Compound & Functional & E_rel (referenced to the quartz form) [kJ/mol per T] \\
\hline
SiO2 cancrinite framework at a temperature of 350 K and a pressure of 4 bar & PBE-D3(BJ) & 10.4 \\